| Crystal | Space group | Functional | Remark | Formation energy [eV/atom] |
|---|---|---|---|---|
| InLaZn2 | Pmma, No. 51 | GAM | doubtful: it includes the strain energy of another functional's geometry | -0.26 |
| BaSiZn | P63/mmc, No. 194 | r2SCAN+D3(BJ)-ATM | - | -0.47 |